Simulation summary

4H-ZnS (P63mc), (21-30) surface, ending in ZnS over Zn2S2 by r2SCAN => Δz of surface Zn (positive away from the slab center) -0.51 Å, Δz of surface S (positive away from the slab center) 0.10 Å
SmMoO4F(10-2) surface (P21/c), O termination above F and 2 O, from the bulk band edges by HSE06 (remark: 4f levels left out) => IP 8.8 eV